According to HSE06@PBE, a freestanding sheet of Ge₂Sb₂Se₅ [P3̄m1] (2-layer) has an ionization energy of 5.10 eV.
At the HSE06@PBE level, a neutral missing O atom (v_O) (site 1 of 2) in strontium sulfite [P2₁/m] (supercell of 30 atoms) shows a theoretical maximum bandgap in the neighbourhood of the Fermi energy of 4.258 eV and a theoretical energy separation between the highest filled and lowest empty states of 4.258 eV.